compound; system; method; d_NN(As–O) at q = +4 [Å]; displacement of As from the lattice site in charge state +4 [Å]; d_NN(As–O) at q = +2 [Å]; displacement of As from the lattice site in charge state +2 [Å]; d_NN(As–O) at q = 0 [Å]; displacement of As from the lattice site in charge state 0 [Å]
ferroelectric lithium niobate; As substituting for Nb (As_Nb); DD-RSH-CAM; 1.65; 1.06; 1.65; 0.65; 1.76; 0.06